Calculated properties

We ran r2SCAN+rVV10 on the reaction O-H* + O-Y(OH)2* → (O)2Y(OH)* + H2O (condensation; following O-H* + YCp3 → O-Y(C5H5)2* + CpH and then O-Y(C5H5)2* + H2O → O-Y(C5H5)(OH)* + CpH and then O-Y(C5H5)(OH)* + H2O → O-Y(OH)2* + CpH; the grafted Y is bonded to two O and one OH of the surface) on a-SiO2 (4.1 OH/nm²) (calculated in a cell of 1.45 square nanometers) (remark: a surface group had already gained or lost an atom, unlike in the equation; may be largely strain; one patch of a glass that a learned potential made; the starting fragment isn't quite the equation's) and found that its length of the new Y-O bond in the product is 2.15 Å.